Calculated properties

[rev-vdW-DF2] reaction of adsorbed Al(N(CH3)2)2 with adsorbed TiF4 to form adsorbed Al(N(CH3)2)2F and TiF3 on the Al-terminated (110) surface of γ-TiAl (remark: this method missed its lab check): activation barrier from the separately adsorbed reactants = 0.45 eV